DFT results

The band of the bend of GeH bonded to three Ge (2 modes per cell) at the reacting site after the step SiH3* → SiH* + H2(g) (at two bonded surface atoms (Ge-SiH3 and Ge-H)) on (110)-oriented germanium with hydrogen surface termination outside the reaction site (computational cell 1.4 nm² in area) was studied in r2SCAN+rVV10 (remark: not checked against measurements; the product may have lower forms), where its infrared intensity (per cell, field normal to the surface) equals 1.4 km/mol.
Within PBE0-D3(BJ)/SMD//B3LYP-D4, the aqueous cleavage of the Ge-Ge bond of GeH-Ge at a corner of a ten-atom cage cut from germanium and capped with H, as on a (111) face (a cluster model of germanium) by HF (extra explicit H2O: 3, etchant: 1 mol/L, mechanism: dissociative) (remark: this method missed its lab check) is found to have a Gibbs energy of the reactant complex relative to the separated reactants (25 °C) of 23.6 kJ/mol, a Gibbs energy of the first transition state relative to the separated reactants (Ge-Ge breaks and H transfer, 25 °C) of 178.4 kJ/mol, a Gibbs energy of the intermediate relative to the separated reactants (with the bond broken and nothing in its place, 25 °C) of 158.2 kJ/mol, a Gibbs energy of the second transition state relative to the separated reactants (Ge-F forms, 25 °C) of 175.4 kJ/mol and a Gibbs energy of the product complex relative to the separated reactants (25 °C) of 59.7 kJ/mol.
The reaction Na-O + H2 → Na-H + H-O of one molecule with one Na-O bond in glassy Na2Si2O5 (at one 2.41 Å bond picked for a low transition state, with the attacked Na bonded to 4 O, and the leaving O to 1 Si and 4 Na at angles of 76°, 89°, 112° and 137° to the bond) was studied in transition-state theory on r2SCAN+rVV10 (remark: not checked against measurements; a learned potential made the glass; other bonds change too; may be several orders of magnitude too high; the search is unsure in glasses with a metal; includes the molecule's move from another atom, where it may react more easily; no tunnelling or back reaction), where its log10 of the rate constant in s⁻¹ (once the molecule is beside the bond, 25 °C) equals -9.7.
A Ga atom (neighbours O at 1.87, 1.87, 1.95, 1.98 and 2.20 Å; nearest metal Ga at 2.89 Å; 2.14 Å from the defect) at an O vacancy (charge +2; the missing O was bonded to 2 In and 2 Ga; nearest metals Ga at 2.0 Å, Ga at 2.1 Å, In at 2.4 Å, In at 2.5 Å and Ga at 3.2 Å) in amorphous In-Ga-O with In:Ga = 1:1 was studied in r2SCAN ΔSCF (remark: not checked against measurements; a learned potential made the glass; without the cell's charged background, about 0.2 eV higher per unit of positive charge), where its core-level Ga 2p binding-energy shift (relative to its element's mean in the defect-free film) equals 0.04 eV.
Within PBEsol, NTa (space group P-6m2) (WC-type phase, stretched in the [2-1-13] direction under uniaxial stress conditions) (remark: the same calculation in r2SCAN missed its lab check; in r2SCAN an instability sets in before the peak) is found to have an ideal tensile strength (first peak of the true stress) of 48.8 GPa.
Within rev-vdW-DF2, SiH2CH3 adsorbed on Ni/Si-terminated NiSi(111) precovered with 2.6 Si per nm² (1.16 nm² cell) (remark: this method missed its lab check on clean surfaces) is found to have a formation energy (against CH4(g), SiH4(g) and H2(g)) of -0.48 eV and a change in adsorption energy from the clean surface (positive if weaker) of 0.25 eV.
The reaction Si-O + NH3 → Si-NH2 + H-O of one molecule with one Si-O bond in glassy ZrSiO4 (local geometry of one site picked for a low-energy final state: 1.68 Å bond from the attacked Si (4 O ligands) to the leaving O (bound to 1 Si and 2 Zr, angles to the bond 101° and 129°)) was studied in PBE0-D3(BJ) on r2SCAN+rVV10 geometries (remark: barely checked against measurements; a learned potential made the glass; other bonds change too; probably about 0.2 eV too low, to judge by coupled cluster on molecules; the search is unsure in glasses with a metal; includes the molecule's move from another atom, where it may react more easily), where its activation barrier (from the molecule's lowest state beside the bond) equals 2.71 eV.
hydrogen loss from adsorbed CH3OH (CH3OH* → CH3O* + H*) on the Rh(111) slab carrying 1.9 preadsorbed C5H4Me groups per nm² (slab area 1.57 × 10⁻¹⁴ cm² per cell) was studied in harmonic transition-state theory on r2SCAN+rVV10//rev-vdW-DF2 (remark: the same calculation in rev-vdW-DF2 missed its lab check on clean surfaces' barriers; any barrier to entering the layer is left out; the slab's lower magnetic state isn't used), where its log10 of the reaction probability per collision from the gas (300 °C, if the layer doesn't block it) equals -2.2.
Within DD-r2SCAN, the S_N-Hf_Al associate in wurtzite AlN (space group P63mc) (most stable geometry for each charge state) (remark: not checked against measurements) is found to have a transition level above valence band (+1/0) of 5.20 eV, a pressure coefficient of the transition level's height above the valence band (+1/0) of 4 meV/GPa and a pressure coefficient of the transition level's depth below the conduction band (+1/0) of 40 meV/GPa.
Within HSE06, Os on Si's site in beta-Si3N4 (space group P63/m) (charge -1, spin 1/2, about Cs symmetry, nucleus: N with 2 Si at 1.66 to 1.68 Å and 1 Os at 2.01 Å, 2.01 Å from the atom with the most spin, mean of 2 alike) is found to have an isotropic ¹⁴N hyperfine coupling a of 1.55 MHz, an axial ¹⁴N hyperfine coupling b (A∥ = a + 2b) of 3.27 MHz, a quadrupole coupling eQVzz/h of ¹⁴N of -1.95 MHz, a field-gradient asymmetry η of 0.43, a net spin on the atom (in its Voronoi cell) of 0.070 electrons and a net s spin on the atom (in its PAW sphere) of 0.001 electrons.
Within r2SCAN+rVV10, initially bare rutile GeO2(110), after adsorbing 0.9 HF per nm² (1.07 nm² cell) (remark: from a provisional projection; sensitive to the slab's thickness) is found to have a mean ICOHP of the intact back bonds to Ge before the modification (surface O bonded to 1 H of the added atoms) of -7.64 eV and a mean ICOHP of the intact back bonds to Ge after the modification (surface O bonded to 1 H of the added atoms) of -5.12 eV.
the gas-phase addition reaction of OsO4 with HI giving OsO3(OH)I was studied in PBE0-D3(BJ)//ωB97X-D3(BJ) (remark: not checked against measurements), where its activation enthalpy at 298 K (from separated reactants, singlet path) equals 69.0 kJ/mol.
Within r2SCAN, F_i in an a-Ta2O5 stack between TiN(001) electrodes with 5.2 O/nm² in excess (2.0 Å from the outermost atomic plane of the electrode at interface 1, 8.6×10¹³ cm⁻²) (remark: one site in one model; not checked against measurements) is found to have a formation energy at the electrode's Fermi level (against F2 molecules) of -2.84 eV.
Within HSE06, Ni_As in monoclinic As2Te3 (4i lattice site, nearest-neighbour shell of 6 Te atoms, mean separation 2.88 Å) (remark: a charge may not be stable; this method missed its lab check) is found to have a highest stable charge of 1 e.
Within optB88-vdW on rev-vdW-DF2 geometries, an ordered monolayer of the sulfonic acid C10H5F17O3S (R-SO3H → RSO3* + ½ H2, R = 1H,1H,2H,2H-perfluorodecyl) on bare RuAl(110) (3.19 molecules per nm², 2 per cell) (remark: this kind of calculation missed its lab check; r2SCAN+rVV10's magnetism here may be an artefact; such changes were mostly too negative; noisy by about 0.05 eV) is found to have a change in work function on coating of 0.52 eV.
substitutional H at the Mo site 0.6 Å below the Si-terminated Mo3Si(110) surface (H at the side of the vacancy, vacancy formation included) was studied in BEEF-vdW on rescaled rev-vdW-DF2 geometries (remark: the same calculation in rev-vdW-DF2 missed its lab check on pure metals), where its substitution energy (H taken from gaseous ½ H2, Mo returned to solid Mo) equals 1.77 eV and its segregation energy (from the like site 4.1 Å deep, negative if this site is favored) equals -0.55 eV.
Within LAK on r2SCAN geometries, an O atom (bonded to 2 In and 2 Ga; 3.72 Å from the defect) at an O vacancy with two H 2.1 and 4.1 Å away (charge +2; as one H on metal and a hydroxyl; the missing O was bonded to 1 In and 2 Ga; the metals nearest to the vacant site are Ga at 2.4 Å, In at 2.5 Å, Ga at 2.6 Å, In at 3.2 Å and In at 3.3 Å) in amorphous In-Ga-Zn oxide (In:Ga:Zn = 3:2:1) (remark: such values missed their lab check; a learned potential made the glass) is found to have a quadrupole coupling C_Q of ¹⁷O of 2.46 MHz.
Within BEEF-vdW on rescaled rev-vdW-DF2 geometries, Br in place of one Ti atom in the top plane of the Si/Ti-terminated C54-TiSi2(131) surface (axes a < b < c, Br relaxes off the site) (remark: the same calculation in rev-vdW-DF2 missed its lab check on pure metals; metastable, as the impurity lies lower away from the site) is found to have a substitution energy (Br taken from gaseous HBr minus ½ H2, Ti returned to solid Ti) of 0.44 eV.
The V_Ga-N_P associate in cubic GaP (charge q = -1, electron spin 1, symmetry ≈ C_3v) was studied in PBEsol on HSE06 geometries (remark: such values missed their lab check; not corrected for spin contamination), where its zero-field splitting D (spin-spin part only) equals 727 MHz and its size of the zero-field splitting E (spin-spin part only) equals 0.00 MHz.
Within HSE06 ΔSCF on r2SCAN+rVV10 geometries, a C atom (bonded to 3 H and N; one of 6 alike) of intact adsorbed HfCp(NMe2)3 on hydroxylated monoclinic ZrO2(-111) surface (4.5 bridging OH/nm²) (adsorbed at an areal density of 0.75/nm²) (remark: not checked against measurements; partly dissociated, with a bond stretched by over 18%; at best metastable, as a reacted form is lower; a bond of the surface opens) is found to have a core-level C 1s binding-energy shift (relative to C bonded to 3 H and N in gaseous HfCp(NMe2)3) of -1.11 eV.
Within PBEsol on r2SCAN geometries, one impact of a neutral 25 eV Ar atom on bare Si(111), with adatoms and rest atoms (2×2) (incident along the normal, on a line that passes 1.28 Å from Si 1.3 Å below the top and 1.35 Å from Si 1.8 Å below the top, slab at 0 K, at the moment of the greatest force on the projectile) (remark: not checked against measurements; one trajectory, not a mean) is found to have a potential energy (relative to the slab at rest and the projectile far away) of 9.13 eV.
Within HSE06, tin substituting for indium together with added fluorine near the amorphous HfO2/amorphous In2O3 interface (3.0 Å into the a-In2O3 from interface 1) (remark: one site in one model; the glass itself may hold the carrier; involves a charge at which the stack's own anions bond to each other; this method missed its lab check) is found to have a transition level above valence band of amorphous In2O3 (+2/0) of 1.12 eV.
The Zr_Hf-Lu_Hf associate in monoclinic HfO2 (space group P21/c) (charge +1, spin 1, about C1 symmetry, nucleus: O with 3 Hf at 2.04 to 2.17 Å, 2.61 Å from the atom with the most spin) was studied in HSE06, where its isotropic ¹⁷O hyperfine coupling a equals -8.66 MHz, its axial ¹⁷O hyperfine coupling b (A∥ = a + 2b) equals -9.22 MHz, its quadrupole coupling eQVzz/h of ¹⁷O equals -1.91 MHz, its field-gradient asymmetry η equals 0.51, its net spin on the atom (in its Voronoi cell) equals 0.108 electrons and its net s spin on the atom (in its PAW sphere) equals 0.003 electrons.
The etch step (*O)Si(OH)3 + H2O(g) + H2O(g) → *OH + H2O(g) + Si(OH)4(g) (H2O breaking the last Si-O back bond, with a second H2O as the proton's relay; once the site has reacted with 2 H2O) on OH-functionalized amorphous SiO2 at 4.1 OH/nm² (initial d(Si-O) = 1.62, 1.63, 1.63, 1.63 Å at the reacting Si, 1.63 Å bond broken, cell area 1.45 nm²) was studied in r2SCAN+rVV10 (remark: one patch of a glass that a learned potential made; one site of one small amorphous model; the surface is metastable, as it has a lower form), where its length of the new O-H bond in the product equals 0.97 Å.